Compound, Space group, System, Functional, Remark, Result
Mn2FeAl, P4/mmm, on the lattice of Mn2FeGa, HISS, doubtful: it relaxed to a cell whose proportions differ from the given one's by over 8%, frequency of the lowest Γ-point optical mode (negative values denote imaginary frequencies) 180.7 cm-1
SnHgNa₂SeS₃, "P1, no. 1", -, GGA-PBEsol, -, longitudinal wave velocity of the polycrystalline aggregate 3.013 km s⁻¹; shear sound speed (polycrystalline) 1.328 km s⁻¹; Debye temperature from elastic wave velocities 147.9 K
CdAgCsTe₂, "I-4m2, no. 119", -, PET-OMat-S+D3(BJ) (machine-learned potential), -, heat of formation -0.57 eV atom⁻¹
Zr₃Se₂, "I4/mmm, no. 139", -, rVV10, without LO-TO splitting, highest Γ-point phonon frequency 233 cm-1
ordered MgTe₀.₂Se₀.₈, "Immm, no. 71", -, GGA-PBEsol, -, heat of formation -1.16 eV atom⁻¹
ordered In₀.₂₅Al₀.₇₅P, "Amm2, no. 38", 1.5 GPa, GGA-PBEsol, -, frequency of the lowest Γ-point optical mode (negative values denote imaginary frequencies) 62.23 cm-1; directionally averaged lattice thermal conductivity κL at 300 K 29.33 W/(m K); average lattice thermal conductivity of the isotopically pure crystal at 300 K 29.39 W/(m K)
Zr₃Zn, "Pmmn, no. 59", constrained to the MgZr₃ lattice, r²SCAN, -, mean density of states in a window of roughly ±0.2 eV centred on EF 0.954 states/eV per atom
cesium hexafluorostannate, "P-3m1, no. 164", -, r²SCAN, doubtful: two programs disagree under PBEsol; without LO-TO splitting, highest Γ-point phonon frequency 556 cm-1